Calculated properties

According to PBEsol, Co₂MnNi₉ (I4/mmm) (I4/mmm atomic arrangement with 56% mixed pairs) has a ΔEf of -0.01 eV/atom.
At the SCAN level, HfSb (R3m) (remark: doubtful: it includes the strain energy of another functional's geometry) shows a ΔEf of -0.41 eV/atom.
At the HSE06 level, In₇La₄Li₂MgPt₂ (P1) (-1.5% (001) biaxial strain, out-of-plane dimension fixed) shows a theoretical energy gap of 0.00 eV.
According to r²SCAN+SOC, AlGa₂Hf₆N₃ (C2/m) (remark: doubtful: it includes the strain energy of another functional's geometry) has a ΔEf of -1.14 eV/atom.
According to WC, Fe₆PbSi (R3̄m) has an electronic density of states near the Fermi level (within about 0.2 eV) of 0.822 states/eV per atom, a spin polarisation of the electronic states near the Fermi level of -13.26 % and a maximum spin magnetic moment on a single atom of 2.443 Bohr magnetons.
At the HSE06 level, Al₃Fe₄Mn (P4/mmm) (ε_[001] = -1%, uniaxial) shows a magnetic moment per atom of 1.88 Bohr magnetons per atom.
According to HISS, Nb₈Rh (Fmmm) has a volume per atom of 17.2 Å³/atom.
According to r²SCANh, α-PbO2-type GeO₂ ((010) in-plane biaxial strain of -1%) has a theoretical energy gap of 3.98 eV. As measured, unstrained GeO2 (rutile, P42/mnm) has a band gap of 4.6 eV.
According to r2SCAN, Ge6Si5C3 (Cm) (at 2 GPa) has a lattice parameter a of 25.55 Å, a b-axis lattice constant of 3.564 Å, a lattice constant c of 5.126 Å, a ρ_calc of 4.439 g/cm3, a mean nearest-neighbour (NN) spacing of 2.059 Å and a shortest Si nearest-neighbour distance of 1.903 Å.
According to PBEsol, MgPd5Ga2 (I4/mmm) has a ΔEf of -0.64 eV/atom.
At the r2SCAN level, Fe3IrN (Pm-3m) (remark: doubtful) shows an elastic stiffness c11 of 339.7 GPa, an elastic stiffness c12 of 180.5 GPa and an elastic stiffness c44 of -16.42 GPa.
According to r2SCAN, Ta2MoO6 (P-31m) has a lattice parameter a of 5.188 Å, a lattice constant c of 4.544 Å, a ρ_calc of 8.682 g/cm3 and a mean nearest-neighbour (NN) spacing of 2.030 Å.